First-principles data

Q: What does r2SCAN+rVV10//rev-vdW-DF2 give for the reaction W(OH)F4* → WOF4* + H* on Si-terminated tetragonal WSi2(112) (remark: this method puts whole depositions too far uphill)?
A: The reaction energy (each species adsorbed separately) is 0.53 eV.

Q: What does r2SCAN+rVV10//rev-vdW-DF2 give for the H-transfer step from adsorbed CH2C(C)CH to the Ru(0001) surface, CH2C(C)CH* → CH2C(C)C* + H* (remark: not checked against measurements)?
A: The reaction energy (each species adsorbed separately) is 0.14 eV.

Q: What does RPBE//rev-vdW-DF2 give for the reaction Al(CH3CH(CH2)CH3)(iPr-amd)* → Al(iPr-amd)* + CH3CH(CH2)CH3* on Al/Ni-terminated NiAl(110) (iPr-amd: N,N'-diisopropylacetamidinate) (remark: this method puts whole depositions too far uphill)?
A: The reaction energy (each species adsorbed separately) is -0.09 eV.

Q: What does ωB97M-V//r2SCAN+rVV10 give for the etch step COF2(g) → COF (on 1 O and 2 Sr) + F (on 3 Sr and 1 Ti) (COF2 breaking its C-F bond) on bare tetragonal SrTiO3(001), SrO-ended (1.21 nm² cell) (remark: not checked against measurements)?
A: The reaction energy (from the separated reactants to the product) is -4.05 eV.

Q: What does HSE06-D3(BJ)//r2SCAN+rVV10 give for the etch step (*Si)2(*SiI)SiI → (*Si)2SiI2 + *Si (I moving from its neighbour; once the site has reacted with 1 I2) on clean Si(100)-p(2×2) with buckled dimers (cell area 1.18 nm²) (remark: not checked against measurements; other bonds change too)?
A: The reaction energy (to the product, at the best site found) is 2.51 eV.

Q: What does HSE06-D3(BJ)//r2SCAN+rVV10 give for the reaction [C2H3O2]* + Ru(acac)2(CO)2 → [C2H3O2]Ru(acac)2(CO)* + CO (Ru(acac)2(CO)2 = bis(acetylacetonato)dicarbonylruthenium) at a full inhibitor layer of acetic acid (bound by AcOH + OH* → C2H3O2* + H2O; 3.4 per nm²) on amorphous SiO2 with 4.1 OH per nm² (1.45 nm² cell) (remark: not checked against measurements; one patch of a glass that a learned potential made; the separated products may be too high; the slab has a lower form)?
A: The reaction energy (from the separated reactants to the separated products) is 0.50 eV.

Task: estimate the r2SCAN+rVV10//rev-vdW-DF2 result for the reaction OC(O)CFO* → OC(O)CO* + F* on Cu(111) (remark: not checked against measurements).
Answer: reaction energy (each species adsorbed separately) 0.22 eV

Task: estimate the r2SCAN+rVV10//rev-vdW-DF2 result for the H-transfer step from adsorbed HCOO to the Mo(111) surface, HCOO* → CO2* + H* (remark: not checked against measurements).
Answer: reaction energy (each species adsorbed separately) -0.36 eV